First-principles data

Calculations on GeSi₂O₆ [I4̄2m] with DFT-r2SCAN yield an atomic volume of 19.0 Å3/atom.
Calculations on ZrCuZn [Imma] with DFT-r2SCAN yield an atomic volume of 15.9 Å3/atom.